Computed values

DFT-HSE06 gives substitutional Sb on the B site in cubic BAs in F-43m, cubic (in its lowest form at each charge) (remark: not checked against measurements) an isotropic principal value of the elastic dipole (positive if it expands the crystal) (charge +2, Fermi level at the valence band top) of 22.9 eV.
DFT-HSE06 predicts that W on In's site in zinc-blende InP in F-43m (in its lowest form at each charge) has an isotropic principal value of the elastic dipole (positive if it expands the crystal) (charge +1, Fermi level at the valence band top) of -3.2 eV.
DFT-r2SCAN gives a Ta substitutional in bcc Nb (remark: the same calculation in PBEsol missed its lab check) an isotropic principal value of the elastic dipole (positive if it expands the crystal) of 0.0 eV.
DD-r2SCAN predicts that Sb on Ga's site in zinc-blende GaSb in F-43m (in its lowest form at each charge) (remark: not checked against measurements) has an isotropic principal value of the elastic dipole (positive if it expands the crystal) (charge +2, Fermi level at the valence band top) of 7.3 eV.